1. ordered Na₀.₅Li₀.₅Ta₀.₅Nb₀.₅O₃ (R3): GGA-PBEsol volume 11 Å³ per atom
2. HfZr₃Ti₂N₆ (Cm): GGA-PBEsol bulk modulus 270 GPa
3. δ′-NbN (P63/mmc): GGA-PBEsol density of states within about 0.2 eV of the Fermi level 0.202 states/eV per atom
4. HfAu₂ (I4/mmm), at 4 GPa: r2SCAN meta-GGA computed band gap 0.0 eV
5. TiMoN (P3m1): r2SCAN meta-GGA computed band gap 0.0 eV
6. Ga₂AlAs₃ (P3m1), +3% biaxial strain in the (0001) plane: GGA-PBEsol (remark: without LO-TO splitting) top optical phonon 354 cm⁻¹
7. spinel MnTi₂O₄: SCAN net moment 0.4 μB per atom
8. ordered Ga₀.₅Al₁.₅O₃ (R3), +0.75% biaxial strain in the (0001) plane: DFT-LDA lattice constant a 4.820 Å, lattice constant c 12.94 Å, density 4.720 g/cm³, mean distance to the nearest neighbour 1.863 Å, shortest distance from Al to its first shell of neighbours 1.857 Å, longest distance from Al to its first shell of neighbours 1.971 Å